At the TASK level, MgSnSTe [R3m, rhombohedral] (biaxial ε∥ = -1.5%, (0001) plane) shows a calculated band gap Eg of 0.7 eV.

According to r²SCAN, CdSn2Pb3S6 [P4mm, tetragonal] (0.5 GPa) has a calculated band gap Eg of 0.4 eV.

According to PBE0+D3(BJ), GaAl2In2Y3N8 [Cm, monoclinic] (uniaxial strain ε = +2.4% along [100]) has a calculated band gap Eg of 2.9 eV.

According to PBE, Au2CuSn3 [P-3m1] (-0.75% uniaxial strain along [0001]) has a calculated band gap Eg of 0.0 eV.

At the optB88-vdW level, AlMo4C3 [P6_3/mmc, hexagonal] (uniaxial strain ε = +3% along [11-20]) shows a calculated band gap Eg of 0.0 eV.

At the HSE06 level, AlGa2ScN4 [Pm, monoclinic] shows a calculated band gap Eg of 3.8 eV.

At the GW (G0W0@PBE) level, NaCl-type KH shows a calculated band gap Eg of 5.9 eV.

According to r²SCAN, TiHfS4 [Cmmm, orthorhombic] (cell parameters taken from HfTiSe4) has a calculated band gap Eg of 0.5 eV.

According to revTPSS, Fe2PBr [R-3m, rhombohedral] (6 GPa) has a calculated band gap Eg of 0.0 eV.

At the LDA level, BiCd3NAs2 [P-6m2, hexagonal] (3 GPa) shows a calculated band gap Eg of 0.0 eV.

At the WC level, HfZrO4 [P-4m2, tetragonal] (cell parameters taken from ZrTiO4) shows a calculated band gap Eg of 4.2 eV.

At the LDA level, SnZrSe4 [P-3m1, trigonal] shows a calculated band gap Eg of 0.2 eV.

According to r2SCAN0, ScInSiGeO7 [C2] (C2 order with 100% unlike pairs) has a calculated band gap Eg of 6.3 eV.

At the PBE+D3(BJ) level, a sheet of Mo2SeTe3 shows a calculated band gap Eg of 0.0 eV.

At the HSE06@PBE level, AlB2N3 [Cmc2_1, orthorhombic] (biaxial ε∥ = +1.6%, (010) plane) shows a calculated band gap Eg of 6.1 eV.

At the WC level, Hf2SrPbO6 [P4/mmm, tetragonal] shows a calculated band gap Eg of 3.2 eV.